When a Sr–Ta defect pair (Sr_{Zr}–Ta_{Zr}) in m-ZrO2 (charge -2, spin 1/2, about C1 symmetry, nucleus: Sr with 7 O at 2.29 to 2.48 Å, part of the defect, 3.36 Å from the atom with the most spin) is calculated with DD-PBE0 on HSE06 geometries, the quadrupole coupling eQVzz/h of ⁸⁷Sr is 41.2 MHz and the net spin on the atom (in its Voronoi cell) is 0.001 electrons.
When substitutional Rh on the Ti site (Rh_{Ti}) in antiferrodistortive TiSrO3 (charge 0, spin 1/2, about C1 symmetry, nucleus: Sr with 12 O at 2.64 to 2.88 Å, 3.36 Å from the atom with the most spin) is calculated with HSE06 (remark: some of the distortion may be the host's own), the quadrupole coupling eQVzz/h of ⁸⁷Sr is -5.33 MHz, the field-gradient asymmetry η is 0.88 and the net spin on the atom (in its Voronoi cell) is 0.000 electrons.
When a Hf–Sr defect pair (Hf_{La}–Sr_{La}) in hexagonal La2O3 (P-3m1, no. 164) (charge +1, spin 1/2, about C1 symmetry, nucleus: Sr with 6 O at 2.41 to 2.76 Å, part of the defect, 5.46 Å from the atom with the most spin) is calculated with r²SCAN on HSE06 geometries (remark: a lower, rearranged state exists), the quadrupole coupling eQVzz/h of ⁸⁷Sr is 80.6 MHz and the net spin on the atom (in its Voronoi cell) is 0.000 electrons.